DFT results

[a search for surface states (r²SCAN)] ilmenite-type MgGeO3 [R-3]: theoretical part of the energy gap E_g taken up by surface states = 0.26 eV, theoretical extension of filled surface states into the gap from the valence band edge = 0.09 eV, theoretical energy depth to which empty surface states extend into the bandgap = 0.17 eV
[PBEsol] Th₃SiC [Cmcm, #63]: atomic volume = 23.1 Å3/atom
[HSE06] SrBe₁₁Se₁₂ [P3̄1m, #162]: theoretical band gap E_g = 0.95 eV
[r2SCAN] BaTi8Sn7O24 [R3]: atomic volume = 15.9 Å3/atom
[HSEsol] Mg₃Hg₄Cd₈SnS₁₆ [Pm, #6]: net spin moment = 0.00 μB per atom
[r2SCAN] Sr₃Nb₄O₁₂ [Cmmm, #65]: atomic volume = 13.4 Å3/atom
[r2SCAN] CsLiMg4(BF4)10 [P-1]: shear modulus = 6 GPa, Young's modulus E = 12 GPa
[HSE06] molybdenum dioxide (MoO₂) [I4/m, #87]: theoretical E_g (direct) = 1.67 eV
[band alignment in G0W0 (on r²SCAN's bands)] Pb₃Ti₂W₂O₁₃ (010) surface [Fmm2, #42]: G0W0 ionization potential = 9.04 eV, one-shot GW electron affinity at the most stable facet = 6.97 eV
[r2SCAN] LaPd₃Si [P4mm, #99]: bulk modulus K = 122 GPa
[derived from HSE06, and from a hydrogen-like model (on r²SCAN+rVV10's band mass), and from the study of a defect (r²SCAN+rVV10, against HSE06's band edges)] ordered Ba₁.₅Sr₀.₅C₃ [P1, #1], N_C defect: defect formation energy of the ionised donor at the conduction band edge = 0.29 eV
[r²SCAN+U] FeGa(AsO4)2 [C2]: density = 3.63 g/cm³, decomposition energy (negative if stable) = 29 meV atom⁻¹